First-principles data

the reaction Al(Me-amd)(C2H5)* → Al(C2H5)* + Me-amd* on Al/Ni-terminated NiAl(110), Me-amd: N,N'-dimethylacetamidinate | r²SCAN+rVV10//rev-vdW-DF2 (remark: the same calculation in rev-vdW-DF2 missed its lab check; DFT didn't follow the whole path) | intrinsic activation energy of the surface step, from the adsorbed reactant 0.51 eV
aqueous Si-N bond scission in Si(NH2)3-NH2 (a cluster representing silicon nitride) by HF in the presence of H3O⁺, 3 further explicit waters, etchant at 1 mol/L, its parts already together, associative path | B3LYP-D4/C-PCM (remark: this method missed its lab check; ωB97M-V's Si-N barriers are far below those from measured etch rates) | ΔG at 25 °C from the lower to the upper of the two points defining the ωB97M-V barrier 45.1 kJ/mol
aniline adsorbed on clean Ru(0001), coverage 0.99 per nm², intact | vdW-DF2 | min. d(C–Ru), adsorbate C to surface Ru 2.35 Å
BPSG with an atomic ratio B:P:Si = 3:2:14 (modeled as Si28B6P4O75), one HCl molecule, at one cell's lowest site, centred 3.12 Å from the nearest atom of the undisturbed glass, closest contact H to O 1.72 Å | rev-vdW-DF2 on r²SCAN+rVV10 geometries (remark: not checked against measurements; the glass is a bond-switching model; for the intact gas, which may also react with the glass) | ΔE_sol (free gas → dissolved state, negative if exothermic) -0.50 eV